DFT results

Crystal	System	Functional	Remark	Bader effective charge of rhodium in the ground state [e]	Rh Bader charge (core-hole state, incl. hole charge) [e]
bare Rh(111)	surface Rh atom (bonded to 9 Rh, and to Cl and Si of the adsorbate; 0.1 Å above the adsorbate-free surface's top heavy atom) beside the adsorbed product of the step SiCl4 → SiCl3* + Cl*, coverage 1.01 per nm²	r²SCAN on r²SCAN+rVV10 geometries	the product may have lower forms	0.06	-0.06